ScBi₃As₄ [P3m1] by r2SCAN+rVV10 -> ΔEf -0.39 eV per atom
Mn₂BN [P-6m2] by r2SCAN -> ΔEf -0.08 eV per atom